* LaNi2Ge2 [I4/mmm], (100) surface, 4.2 Å film: LDA (remark: doubtful: it includes the strain energy of another functional's geometry) surface energy 1.48 J/m2
* ScAlO3 [R-3], (11-20) surface, 5.1 Å film: rigid-ion Morse (force field) surface energy 2.02 J/m2
* W2MoSi6(100) [C2/m], 11.7-Å-thick slab: GGA-PBEsol surface energy 2.76 J/m2
* CrWB2(010) [Amm2], 9.1-Å-thick slab: SevenNet-l3i5 (machine-learned potential) surface energy 3.45 J/m2
* ZrTiO4(100) [I-4m2], 5.8-Å-thick slab: GGA-PBE (remark: doubtful: it includes the strain energy of another functional's geometry) surface energy 0.67 J/m2
* Al3Ag(111) [Pm-3m], 11.6-Å-thick slab: GGA-PBEsol surface energy 0.77 J/m2
* Hf2ZrCN2 [I4mm], (110) surface, 4.5 Å film: GGA-PBEsol surface energy 1.89 J/m2
* KGdO2(11-20) [R-3m], 5.2-Å-thick slab: GGA-PBEsol surface energy 1.22 J/m2
* B1 RbF(001), 8.4-Å-thick slab: PBEsol+D3(BJ) surface energy 0.43 J/m2
* MgZn2O3 [P3m1], (11-20) surface, 8.0 Å film: GGA-PBE (remark: doubtful: it includes the strain energy of another functional's geometry) surface energy 1.15 J/m2
* TiGeSi [F222], (110) surface, 8.4 Å film: BLYP (remark: doubtful: it includes the strain energy of another functional's geometry) surface energy 1.20 J/m2
* orthorhombic PdSn(010), 7.8-Å-thick slab: GGA-PBE (remark: doubtful: it includes the strain energy of another functional's geometry) surface energy 1.05 J/m2
* rock-salt HfN(001) [Fm-3m], 20.4-Å-thick slab: SevenNet-0 (machine-learned potential) surface energy 1.02 J/m2
* wurtzite MgSe(11-20), 10.6-Å-thick slab: revTPSS (remark: doubtful: it includes the strain energy of another functional's geometry) surface energy 0.45 J/m2
* RuCoNiGe6(11-20) [P3m1], 6.1-Å-thick slab: PET-MAD-S 1.6 (machine-learned potential) surface energy 1.03 J/m2
* BPS4(100) [I-4], 5.3-Å-thick slab: SevenNet-0+D3(BJ) (machine-learned potential) surface energy 0.54 J/m2